DFT results

| Formula | Case | Functional | Remark | Result |
|---|---|---|---|---|
| dissociation of Mo(C6H6)(NH3)* into Mo(NH3)* and C6H6* on Mo/N-terminated β-Mo2N(001) | - | rev-vdW-DF2 | this method missed its lab check; close to its periodic image, so may depend on the cell's size | activation energy (E_a) relative to the adsorbed reactant state 0.77 eV |
| bare Co(0001) | reaction Ru(EtCp)2 → Ru(EtCp)* + EtCp* (Ru(EtCp)2 = bis(ethylcyclopentadienyl)ruthenium) at a full inhibitor layer of 3-hexyne (bound by hexyne → C6H9* + ½ H2; 3.4 per nm²), 1.47 nm² cell | r2SCAN+rVV10 | not checked against measurements; a surface atom is drawn up, over an unknown barrier; from a constrained structure, not a true saddle | E_TS − E(separated reactants) 5.57 eV; activation barrier relative to the adsorbed state 6.32 eV; change in transition-state energy due to the inhibitor (inhibited − uninhibited, most favorable site on each) 6.19 eV |
| rutile TiO2 with 2 Al_Ti and 1 V_O per 16-f.u. cell | lowest arrangement found, (110) film strained 50% of the way to the lattice of RuO2, space group Cm, the ideal rutile cell's axes a ≤ b, single domain at 0 K and fixed strain | GGA-PBEsol | the same calculation in r2SCAN+rVV10 missed its lab check; the rutile cell can't hold a distortion that may lower it; for one orientation of the dopants; the cell is polar, so this may be a frozen ferroelectric's response; undoped rutile TiO2 comes out much too soft | smallest principal value of the zero-frequency dielectric tensor 66.7; intermediate principal static dielectric constant 83.6; largest eigenvalue of the static dielectric tensor 93.8 |
| unsupported (100) nanosheet comprising 12 cationic layers of t-ZrO2 (P42/nmc) | indices in the a, b, c = 3.6, 3.6, 5.2 Å setting, adsorbate-free | one-shot HSE06 on r2SCAN+rVV10 orbitals and geometries | this method missed its lab check; the k-mesh can miss a band edge | bulk-referenced ionization potential (average of the two surfaces) 6.92 eV |
| amorphous In-Ga-Zn oxide (In:Ga:Zn = 2:1:2) | H atom (neighbours Zn at 1.61 Å (which has 2 O), In at 1.83 Å (4 O); nearest O at 2.48 and 2.81 Å) at an O vacancy holding one H (charge 0; as H on metal; the missing O was bonded to 2 In and 1 Zn; nearest metals Zn at 1.8 Å, In at 2.1 Å, In at 2.4 Å, Zn at 2.9 Å and Ga at 3.6 Å) | r²SCAN | a learned potential made the glass; this form is never the stable one in HSE06 | atomic s spin population ρ_s in the PAW sphere 0.018 electrons |
| HfF4 (100) | reaction HfH2* + 2 F* → Hf vacancy + HfH2F2(g) at a top Hf atom (originally bonded to 6 F), periodic surface cell, 1.52 nm² in area | HSE06-D3(BJ)//r2SCAN+rVV10 | not checked against measurements | energy to desorb the etch product 3.31 eV |
| wz-CoO(0001) with 5.7 bridging OH nm⁻², as a model of the native oxide on cobalt | reaction Ru(tmm)(CO)3 → Ru(tmm)(CO)2* + CO (Ru(tmm)(CO)3 = tricarbonyl(trimethylenemethane)ruthenium) at a full inhibitor layer of acetylacetone (enol) (bound by Hacac + OH* → C5H7O2* + H2O; 2.8 per nm²), 1.40 nm² of surface per supercell | HSE06-D3(BJ)//r2SCAN+rVV10 | not checked against measurements; a higher saddle may lie on the way | E_TS − E(separated reactants) 2.31 eV; activation barrier relative to the adsorbed state 2.84 eV; change in transition-state energy due to the inhibitor (inhibited − uninhibited, most favorable site on each) 1.12 eV |
| single Al adatom on the mixed Al/Lu-terminated (100) surface of L1_2-Al3Lu | bulk-truncated surface, most stable termination | r2SCAN + transition-state theory with r2SCAN vibrations | this method missed its lab check on pure metals' adatoms | log10 of the defect diffusion coefficient in cm²/s at 300 °C -4.8; log10 of the surface diffusion coefficient for mass transport times layer thickness, δD_s in cm³/s, at 100 °C for the stoichiometric crystal -27.3; log10 of the surface diffusion coefficient for mass transport times layer thickness, δD_s in cm³/s, at 300 °C for the stoichiometric crystal -21.2; log10 of the surface diffusion coefficient for mass transport times layer thickness, δD_s in cm³/s, at 400 °C for the stoichiometric crystal -19.5 |
| single La atom inserted into the a-Si:H network at 10 at.% H | averaged over cells with only the lowest-energy site of each counted | PBEsol on r2SCAN geometries | not checked against measurements; a learned potential made the glass; this method may prefer other sites | E(+3/+1) - E_VBM 0.01 eV |
| gas-phase ion-pair formation e⁻ + Mg(NEtMe)(OH) → Mg(OH)⁻ + NEtMe⁺ (rearranged) + e⁻ | - | ωB97M-V//ωB97X-D3(BJ) | not checked against measurements | minimum energy thermochemically required for the reaction at 0 K 6.96 eV |
| Ruddlesden-Popper Ba3Zr2O7 | (001) film at +2% biaxial strain, space group Cmcm | GGA-PBEsol | not checked against measurements | strain energy with respect to the stress-free structure 120.4 meV per formula unit; average in-plane stress (tensile positive) 4.9 GPa |
| dried a-SiO2 with strained, exposed Si atoms and 1.4 free OH groups per nm² | O atom (bonded to C and Si, and to Si of the surface; O-C 1.44 Å, O-Si 1.92 Å, O-surface Si 1.75 Å) of intact adsorbed Si(nPr)(OMe)3, adsorbed at an areal density of 0.69/nm² | r2SCAN+rVV10 | one small patch, and a learned potential made the glass; the surface is metastable, as it has a lower form | vertical position with respect to the top non-H surface atom prior to adsorption 0.2 Å |